Calculated properties

According to r²SCAN+rVV10, H2 adsorbed on Cu2O(100) with 5.6 bridging OH per nm² (a model of copper's native oxide), carrying the product of O-H* + Ru(EtCp)(NC4H4) → O-Ru(EtCp)* + pyrrole (1.43 nm² supercell) (remark: the precursor's own reaction is doubtful) has a shortest adsorbate–surface H–O distance (H of the adsorbate, O of the surface) of 2.46 Å and a net Bader charge of the adsorbed molecule of -0.01 e.
At the r²SCAN+rVV10 level, bis(ethylcyclopentadienyl)ruthenium adsorbed on a full inhibitor layer of (dimethylamino)trimethylsilane (bound by SiMe3(NMe2) → SiC3H9* + C2H6N*; 1.1 per nm²) on Mo(110) with a (2×1) overlayer of 0.5 ML O in threefold hollow sites (1.82 nm² supercell) shows a shortest adsorbate–surface H–O distance (H of the adsorbate, O of the surface) of 2.22 Å, a h(Ru) of the precursor above the uppermost heavy atom of the unperturbed layer of 1.5 Å and a net Bader charge of the adsorbed molecule of 0.01 e.
At the r²SCAN+rVV10 level, tricarbonyl(trimethylenemethane)ruthenium adsorbed on a full inhibitor layer of ethanol (bound by EtOH + OH* → C2H5O* + H2O; 3.4 per nm²), less one molecule per cell, on amorphous MoO3 with 4.1 OH per nm² (a model of molybdenum's native oxide) (1.46 nm² cell) (remark: one patch of a glass that a learned potential made) shows a shortest adsorbate–surface H–O distance (H of the adsorbate, O of the surface) of 2.41 Å, a h(Ru) of the precursor above the uppermost heavy atom of the unperturbed layer of -0.2 Å and a net Bader charge of the adsorbed molecule of 0.01 e.
According to r²SCAN+rVV10, H2 adsorbed on a full inhibitor layer of acetylacetone (enol) (bound by Hacac → C5H7O2* + ½ H2; 2.7 per nm²) on clean (0001) facet of Co (1.47 nm² supercell) has a shortest adsorbate–surface H–O distance (H of the adsorbate, O of the surface) of 2.68 Å and a net Bader charge of the adsorbed molecule of 0.00 e.
At the r²SCAN+rVV10 level, bis(cyclopentadienyl)nickel adsorbed on a full inhibitor layer of (dimethylamino)trimethylsilane (bound by SiMe3(NMe2) + H* → SiC3H9* + C2H7N; 0.7 per nm²) on methylated amorphous SiO₂ with 2.8 Si-CH₃/nm² and 1.4 OH/nm² (model of SiOCH) (1.45 nm² supercell) (remark: one patch of a glass that a learned potential made; the slab may have a lower form) shows a shortest adsorbate–surface H–O distance (H of the adsorbate, O of the surface) of 2.41 Å, a h(Ni) of the precursor above the uppermost heavy atom of the unperturbed layer of 0.3 Å and a net Bader charge of the adsorbed molecule of 0.01 e.
According to r²SCAN+rVV10, tetrakis(dimethylamido)hafnium adsorbed on a full inhibitor layer of (dimethylamino)trimethylsilane (bound by SiMe3(NMe2) + H* → SiC3H9* + C2H7N; 2.5 per nm²), less one molecule per cell, on amorphous Si₂N₂O surface model with NH₂, OH and NH groups at respective areal densities of 1.7, 3.4 and 3.4 nm⁻² (1.18 nm² supercell) (remark: one patch of a glass that a learned potential made; the slab has a lower form) has a shortest adsorbate–surface H–O distance (H of the adsorbate, O of the surface) of 2.41 Å, a h(Hf) of the precursor above the uppermost heavy atom of the unperturbed layer of 1.6 Å and a net Bader charge of the adsorbed molecule of 0.01 e.